## SiH2I2 adsorbed on Ni-terminated δ-Ni2Si(100) (axes b < a < c) precovered with 5.7 Cl per nm², 1.05 nm² surface supercell
rev-vdW-DF2 results
remark: an adsorbed state may be short-lived; it may split as it lands
shortest adsorbate-to-substrate I–Ni bond distance: 2.56 Å
shortest adsorbate-to-substrate Si–Ni bond distance: 2.23 Å
shortest adsorbate-to-substrate H–Ni bond distance: 1.51 Å
longest intra-adsorbate I-Si bond length: 2.69 Å
longest intra-adsorbate Si-H bond length: 1.82 Å